PBEsol on HSE06 geometries run on 3C-GaP, Si–vacancy complex (Si_Ga–Vac_Ga), charge -1, spin 1/2, about C1 symmetry, nucleus: P with 3 Ga at 2.32 to 2.34 Å, 3.6 Å from the atom with the most spin (remark: the isotropic part lacks core polarization; in a test radical the isotropic part was over 25% off the all-electron value) finished: isotropic ³¹P hyperfine coupling a = 177 MHz, axial ³¹P hyperfine coupling b (A∥ = a + 2b) = 32.1 MHz